First-principles data

With DFT-LDA, we obtain for the ScGaO₃(001) surface (space group Pnma) (d_slab = 10.0 Å) (remark: doubtful: it includes the strain energy of another functional's geometry) a surface formation energy of 1.8 J/m2.
Calculations on the YSc₂N₃(101̄0) surface (space group P3̄m1) (d_slab = 5.6 Å) with AM05 (remark: doubtful: it includes the strain energy of another functional's geometry) yield a surface formation energy of 3.3 J/m2.
With MACE-MPA-0 (machine-learned potential), we obtain for the (110) surface of β-Mg2P2O7 (space group C2/m) (15.0 Å film) a surface formation energy of 0.5 J/m2.
With DFT (PBEsol), we obtain for the ZrO₂(101) surface (space group P4₂/nmc) (d_slab = 11.8 Å) a surface formation energy of 1.2 J/m2. Experimentally, ZrO2 (tetragonal, P42/nmc) has a mean surface energy of 0.9 J/m² (nanostructure, surface enthalpy, nanocrystalline samples, area from XRD crystallite size, oxide melt solution calorimetry).
With r2SCAN meta-GGA, we obtain for the (11-20) surface of wurtzite InP (space group P63mc) (8.4 Å film) a surface formation energy of 0.6 J/m2. When InP (F-43m) is measured, the surface energy is 0.86 J/m² ((110) face, fracture surface energy).
With MACE-MPA-0 (machine-learned potential), we obtain for the Fe₂Mn(0001) surface (space group P3̄m1) (d_slab = 6.0 Å) (remark: not the ground state) a surface formation energy of 2.8 J/m2.
With PET-OMat-S (machine-learned potential), we obtain for the β-GaN(110) surface (d_slab = 9.5 Å) a surface formation energy of 1.7 J/m2.
With PET-MAD-S 1.6 (machine-learned potential), we obtain for the InGaNAs(112̄0) surface (space group P3m1) (d_slab = 5.6 Å) a surface formation energy of 0.7 J/m2.
Calculations on the Si₂CGe(100) surface (space group Pmn2₁) (d_slab = 5.1 Å) with DFT (PBEsol) yield a surface formation energy of 1.4 J/m2.
Calculations on the (10-10) surface of Mg2SnZn3S3Se3 (space group P31m) (12.1 Å film) with r2SCAN+D3(BJ)-ATM (remark: doubtful: it includes the strain energy of another functional's geometry) yield a surface formation energy of 0.4 J/m2.
With DFT (PBEsol), we obtain for the SnSi₃CGe₃(010) surface (space group Cm) (d_slab = 9.6 Å) a surface formation energy of 1.2 J/m2.
With r2SCAN meta-GGA, we obtain for the NiCuAl₂(110) surface (space group P4/mmm) (d_slab = 6.1 Å) a surface formation energy of 1.5 J/m2.
With r2SCAN meta-GGA, we obtain for the HfVO₄(001) surface (space group P2₁) (d_slab = 14.9 Å) (remark: doubtful: it includes the strain energy of another functional's geometry) a surface formation energy of 2.7 J/m2.
With AM05, we obtain for the alpha-Ti(112̄0) surface (space group P6₃/mmc) (d_slab = 10.3 Å) (remark: doubtful: it includes the strain energy of another functional's geometry) a surface formation energy of 2.1 J/m2. Experimentally, Ti (P63/mmc) has a mean surface energy of 1.7 J/m².
With SevenNet-l3i5 (machine-learned potential), we obtain for the B2 PtAl(110) surface (d_slab = 6.6 Å) a surface formation energy of 1.0 J/m2.
With PET-MAD-S 1.6 (machine-learned potential), we obtain for the Ti₂CN(112̄0) surface (space group R3̄m) (d_slab = 9.0 Å) a surface formation energy of 3.5 J/m2.